DFT results

| formula | case | theory | remark | outward kinetic energy of the emitted fluorine atom far from the surface, estimated for a recoil of 8.328 eV [eV] |
|---|---|---|---|---|
| initially bare TiN(100), then modified (N replaced by 3 F: 5.6 per nm²) | recoil ejection of F from the surface, F atom 0.02 Å below the topmost atom, with 1 F-Ti bond to the surface, recoil along the outward surface normal, 0.71 nm² cell, 0 K | r2SCAN molecular dynamics | not checked against measurements; the fragment may still share charge with the slab where its flight was stopped | 0.25 |